Crystal & Symmetry & System & Functional & Remark & Average strain perpendicular to the loading direction [%] \\
\hline
Fe2Ga2S5 & P-3m1 & -1.2% uniaxial strain along [11-20] & r2SCAN+rVV10 & not the ground state & 0.530 \\
Al$_4$In$_3$P$_7$ & R3m & +2.4% uniaxial strain along [1-100] & DFT-PBEsol & - & -0.635 \\